DFT results

In–P bond cleavage in In(OH)2(H2O)-PH2 (a cluster model of InP) by HF in aqueous solution, no further explicit waters, etchant at 1 mol/L, a path on which the metal first binds the new group; ωB97M-V/C-PCM//B3LYP-D4 (remark: this method missed its lab check; the metal has fewer neighbors than in many solids, so may react far more easily than its film; the metal may hold too few waters; ωB97M-V's barriers on metals are below measured ones); Gibbs free energy barrier at 25 °C (largest rise from the reactants or any preceding minimum, including off-path minima): 115.3 kJ/mol; log₁₀(k_TST/s⁻¹) per bond (25 °C, [etchant] = 1 M): -7.4
Si–Si scission by aqueous N(CH3)4⁺/OH⁻ in Si(SiH3)2(OH)-SiH3 (Si cluster model), with 3 extra water molecules treated explicitly, 1 mol L⁻¹ preassembled etchant, via an associative pathway; LC-ωPBE-D3(BJ)/SMD//B3LYP-D4 (remark: this method missed its lab check); maximum Gibbs energy rise from the reactants or any minimum to a later transition state at 25 °C: 53.3 kJ/mol; log10 of the per-bond transition state theory rate in s⁻¹ at 25 °C with 1 M preformed etchant complex: 3.5